{"compound": "InS", "space_group": "P63/mmc", "system": "holes", "method": "r2SCAN + spin-orbit coupling", "300 K Seebeck coefficient when doped to 1e+21 carriers per cubic centimeter [μV K⁻¹]": 32}
{"compound": "La2Bi2TeSe", "space_group": "P4mm", "method": "r2SCAN+rVV10", "Se-site V_zz [×10²¹ V/m²]": -5.40, "EFG asymmetry (Se)": 0.00}
{"compound": "Ba2CuIrO6", "space_group": "I4/mmm", "method": "r2SCAN+U", "Ir-site V_zz [×10²¹ V/m²]": -15.8, "EFG asymmetry (Ir)": 0.01, "magnitude of C_Q(Ir) [MHz]": 312, "highest nuclear quadrupole resonance frequency of iridium [MHz]": 156}
{"compound": "BiRhIrO6", "space_group": "P42nm", "method": "DFT (r2SCAN)", "EFG asymmetry (Bi)": 0.47, "EFG asymmetry (Rh)": 0.24}
{"compound": "MnCo3Ga2", "space_group": "P-3m1", "method": "r2SCAN + spin-orbit coupling", "orbital contribution to the Mn magnetic moment with spins oriented along the c axis [μ_B]": 0.015, "m_L(Mn) with spins along the a direction [μ_B]": 0.018}
{"compound": "Y2Ni3GaGe4", "space_group": "P-4m2", "method": "DFT (r2SCAN)", "Pugh ratio (K/G)": 3.42}
{"compound": "ScHfAu2", "space_group": "P4/mmm", "method": "DFT (r2SCAN)", "Au-site V_zz [×10²¹ V/m²]": -7.61, "EFG asymmetry (Au)": 0.97, "magnitude of C_Q(Au) [MHz]": 101, "highest nuclear quadrupole resonance frequency of gold [MHz]": 57.7}
{"compound": "non-crystalline Ge39Sb28Te33 (at.%)", "method": "r2SCAN with HSE06's shift", "remark": "a learned potential made the glass; this method failed a lab check: Tauc gap, between like materials", "theoretical band gap energy by the Tauc method [eV]": 0.297}
{"compound": "VRh4Zn2Sn", "space_group": "P4/mmm", "method": "DFT (r2SCAN)", "antiferromagnetic-to-paramagnetic transition temperature [K]": 96, "magnetic ordering temperature in the mean-field approximation [K]": 117, "paramagnetic Curie–Weiss temperature [K]": -45, "magnon bandwidth [meV]": 58}
{"compound": "GaIrS", "space_group": "Pmn21", "method": "DFT (r2SCAN)", "magnitude of C_Q(Ir) [MHz]": 613, "highest nuclear quadrupole resonance frequency of iridium [MHz]": 324}
{"compound": "Na4Y3CrS8", "space_group": "R-3m", "method": "r2SCAN + spin-orbit coupling", "μ_orb of Cr (spins ∥ [−0.08 −0.16 1]) [μ_B]": -0.020, "m_L(Cr) with spins along the a direction [μ_B]": -0.019}
{"compound": "LaYC", "space_group": "C2/m", "method": "r2SCAN+rVV10", "net magnetization [Bohr magnetons per atom]": 0.05}